r2SCAN meta-GGA gives an In$_2$Ga$_3$O$_7$(001) slab (space group P2$_1$/m) an E$_{surf}$ of 0.12 J/m².
r2SCAN meta-GGA predicts that a Mg$_2$AlTaN$_4$(120) slab (space group Pmn2$_1$) has an E$_{surf}$ of 1.54 J/m².
r2SCAN meta-GGA predicts that a LiSc$_2$Ni$_2$CuSn$_2$(01$\bar{1}$5) slab (space group R3m) (without spin polarization) has an E$_{surf}$ of 1.39 J/m².
r2SCAN+rVV10 predicts that a MgHgSb$_4$(100) slab (space group F222) has an E$_{surf}$ of 0.42 J/m².